Calculated properties

r²SCAN+rVV10 with HSE06 band edges predicts that a hexagonal PtSb(101̄0)/cubic MgTe₂(110) stack (remark: this method failed a lab check: a barrier's change between two metals on one substrate) has an n-type SBH of 0.983 eV and a p-type SBH of 0.759 eV. r²SCAN+rVV10 with HSE06 band edges predicts that a TiSi₂(010) (Cmcm)/cubic Ca₃SnO(100) stack (remark: this method failed a lab check: a barrier's change between two metals on one substrate) has an n-type SBH of 0.897 eV and a p-type SBH of -0.656 eV. r²SCAN+rVV10 with HSE06 band edges gives a cubic MgAg(110)/tetragonal ZrO₂(101) stack, fit 3 (remark: this method failed a lab check: a barrier's change between two metals on one substrate) an n-type SBH of 1.12 eV and a p-type SBH of 4.58 eV. r²SCAN+rVV10 with HSE06 band edges predicts that Fm-3m Al(110) on P-3m1 CaCd2P2(10-11), fit 3 (remark: this method failed a lab check: a barrier's change between two metals on one substrate) has an n-type SBH of 0.616 eV and a p-type SBH of 1.00 eV. r²SCAN+rVV10 with HSE06 band edges gives a cubic NbIr₃(111)/hexagonal WSe₂(0001) stack (remark: this method failed a lab check: a barrier's change between two metals on one substrate) an n-type SBH of 0.476 eV and a p-type SBH of 0.940 eV. r²SCAN with HSE06 band edges gives the Mg/CdZnTe₂(110) contact (remark: this method failed a lab check: a barrier's change between two contacts on one III–V crystal; this method failed a lab check: a barrier's change between two nitrides or other such compounds on Si or Ge) an n-type SBH of 0.294 eV and a p-type SBH of 1.18 eV. r²SCAN+rVV10 with HSE06 band edges gives a cubic NiSi₂(111)/cubic C(100) stack, fit 4 (remark: this method failed a lab check: a barrier's change between two metals on one substrate) an n-type SBH of 4.27 eV and a p-type SBH of 1.03 eV. r²SCAN+rVV10 with HSE06 band edges gives a cubic CoSi₂(110)/cubic SrTiO₃(100) stack, fit 2 (remark: this method failed a lab check: a barrier's change between two metals on one substrate) an n-type SBH of 0.328 eV and a p-type SBH of 3.01 eV.